crystal, system, functional, remark, result
otherwise H-covered Si(001)-2×1, "reaction H2O(g) → OH* + H* (dissociative adsorption) at the two atoms of one dimer (bare Si and bare Si), 2.36 nm² cell", transition-state theory on rev-vdW-DF2//r2SCAN+rVV10, r2SCAN+rVV10 missed its lab check on barriers, "log₁₀ of the rate of crossing the barrier from the gas, per free site, in s⁻¹, at p = 1 Torr and T = 800 °C 4.6; log₁₀ of the rate of crossing the barrier from the gas, per free site, in s⁻¹, at p = 1 Torr and T = 1000 °C 4.3; log k (base 10, s⁻¹) referenced to the adsorbed state, T = 400 °C 11.8; log k (base 10, s⁻¹) referenced to the adsorbed state, T = 600 °C 12.0; log k (base 10, s⁻¹) referenced to the adsorbed state, T = 800 °C 12.1; log k (base 10, s⁻¹) referenced to the adsorbed state, T = 1000 °C 12.1"
hydroxylated α-quartz SiO₂(0001) with 9.7 geminal silanols per nm², "etch step (*O)2Si(OH)2 + HF(g) → (*O)2SiF(OH) + H2O(g) (HF replacing OH), 1.44 nm² slab cell", transition-state theory on r2SCAN+rVV10, this method missed its lab check on barriers, "log10 of the rate per vacant site in s⁻¹ for barrier crossing from the gas phase, 1 Torr and 25 °C -5.6; log10 of the rate per vacant site in s⁻¹ for barrier crossing from the gas phase, 1 Torr and 250 °C -2.3; log10 of the rate per vacant site in s⁻¹ for barrier crossing from the gas phase, 1 Torr and 600 °C -0.5; common logarithm of the elementary-step rate constant in s⁻¹ at 25 °C, referenced to the adsorbed state -4.6; common logarithm of the elementary-step rate constant in s⁻¹ at 250 °C, referenced to the adsorbed state 2.7; common logarithm of the elementary-step rate constant in s⁻¹ at 600 °C, referenced to the adsorbed state 6.5"